DFT results

Experiment gives V2O5 (Pmmn) at ambient pressure an electronic permittivity of 4 and a refractive index of 2.42. According to PBE+U+D3(BJ)-ATM, orthorhombic vanadium pentoxide [Pmmn] (2 GPa) has a lowest optical phonon frequency at Γ (imaginary shown as negative) of 62.88 cm-1, a mean electronic dielectric constant ε∞ of 5.345 and a long-wavelength refractive index n∞ averaged over polarisation directions of 2.312. According to MACE-MPA-0 (machine-learned potential), Pb4SnTe5 [C2/m] has a lowest optical phonon frequency at Γ (imaginary shown as negative) of 31.09 cm-1. According to MACE-MPA-0 (machine-learned potential), ordered Nb0.25Ta0.75O2 [Cm] has a lowest optical phonon frequency at Γ (imaginary shown as negative) of 51.05 cm-1. According to MACE-MPA-0+D3(BJ) (machine-learned potential), GaAlBN3 [Cm] has a lowest optical phonon frequency at Γ (imaginary shown as negative) of 47.66 cm-1. At the MACE-MPA-0 (machine-learned potential) level, ordered Sn0.25Ge0.25Si0.5O2 [C2] shows a lowest optical phonon frequency at Γ (imaginary shown as negative) of 57.92 cm-1. At the PET-OMAD-S (machine-learned potential) level, HfZr2N3 [P-3m1] shows a lowest optical phonon frequency at Γ (imaginary shown as negative) of 122.6 cm-1. At the DFT-PBEsol level, Hf2Ag [I4/mmm] (1.5 GPa) shows a lowest optical phonon frequency at Γ (imaginary shown as negative) of 112.1 cm-1. According to DFT-PBE, CsPbCl2Br perovskite [P4/mmm] (under uniaxial strain of -3% in the [100] direction) has a lowest optical phonon frequency at Γ (imaginary shown as negative) of -40.83 cm-1. At the DFT-PBEsol level, HfTiCN [P4/mmm] (cell parameters taken from HfZrCN) shows a lowest optical phonon frequency at Γ (imaginary shown as negative) of 188.9 cm-1. At the MACE-MPA-0 (machine-learned potential) level, Ba2TiRuO6 [P4/mmm] shows a lowest optical phonon frequency at Γ (imaginary shown as negative) of -192.9 cm-1. At the revPBE+D3(BJ)-ATM level, h-ScN [P63/mmc] (-3% uniaxial strain along [0001], other dimensions held) shows a lowest optical phonon frequency at Γ (imaginary shown as negative) of 286.6 cm-1. According to rev-vdW-DF2, boron nitride [P-6m2] (under uniaxial strain of +0.5% in the [11-20] direction) has a lowest optical phonon frequency at Γ (imaginary shown as negative) of 49.51 cm-1. According to DFT-r2SCAN, TiPb2O6 [C222] has a lowest optical phonon frequency at Γ (imaginary shown as negative) of -73.32 cm-1. At the rigid-ion Morse (force field) level, tin dioxide [P4_2/nmc] shows a lowest optical phonon frequency at Γ (imaginary shown as negative) of 76.79 cm-1. At the PET-MAD-S 1.6 (machine-learned potential) level, ordered In0.2Ga0.4Al0.4Sb [R3m] shows a lowest optical phonon frequency at Γ (imaginary shown as negative) of 30.34 cm-1. At the DFT-PBEsol level, YF3 [R-3c] (remark: doubtful) shows a lowest optical phonon frequency at Γ (imaginary shown as negative) of 18.32 cm-1.